Calculations on ordered Al<sub>0.75</sub>Ga<sub>0.25</sub>Te<sub>0.5</sub>Se<sub>0.5</sub> [P3m1, no. 156] with LDA yield a mean electron mass of 0.45 m_e.
Calculations on P<sub>Ge</sub> (next to 3 Ge and 1 Sn) in ordered Sn<sub>0.25</sub>Ge<sub>0.75</sub> [P6<sub>3</sub>mc, no. 186] (1 in every 24 substituted) with PET-OMat-S (machine-learned potential) yield a substitution energy of 0.32 eV.
With GGA-PBEsol, we obtain for the (11-20) facet of ordered Mg<sub>0.4</sub>Cd<sub>0.4</sub>Hg<sub>0.2</sub>S [R3m, no. 160] (film 8.2 angstroms in thickness) an electron affinity of 4.22 eV.
Calculations on F<sub>i</sub><sup>0</sup> in lonsdaleite (C) [P6<sub>3</sub>/mmc, no. 194] (calculated in a cell of 72 atoms) with r²SCAN (remark: doubtful: the moment doesn't fit the electron count, so bands are partly filled on this k-mesh) yield a net spin moment of the cell of 0.852 μB and a largest spin moment on one atom of 0.107 μB.
Calculations on HfZr<sub>2</sub>S<sub>2</sub>Se<sub>2</sub>Te<sub>2</sub> [C2, no. 5] with r2SCAN+D3(BJ) yield an energy of mixing from Hf3S2Se2Te2 and Zr3S2Se2Te2 in the C2 structure of 0.707 meV/atom.
Calculations on a neutral Co vacancy in a sheet of CoCrS2Br2 (36-atom cell, from the pure elements) with GGA-PBE yield a defect formation energy of 1.78 eV.
With PBE+D3(BJ), we obtain for the (11-20) facet of InBP<sub>2</sub> [R3m, no. 160] (film 5.4 angstroms in thickness) an electron affinity of 4.04 eV.
Calculations on Ge<sub>As</sub><sup>0</sup> in a sheet of GeAsSe (calculated in a cell of 24 atoms) with GGA-PBE yield a net spin moment of the cell of 1 μB and a largest spin moment on one atom of 0.146 μB.